DFT results

initially bare ZrO$_{2}$($\bar{1}$11) (monoclinic phase), 1.5 O/nm² exchanged, 2 Br in for every O out, 1.33 nm² slab cell by r²SCAN+rVV10 (remark: from a provisional projection) → bond-averaged Br-Zr ICOHP for added Br atoms with Zr coordination number 2 -2.50 eV, average Br–Zr ICOBI of added Br atoms coordinated to 2 Zr 0.45